Calculated properties

| formula | space group | method | theoretical band gap [eV] |
|---|---|---|---|
| AgPdPt2Mg4 | R-3m, no. 166 | hybrid DFT (HSE06) | 0.00 |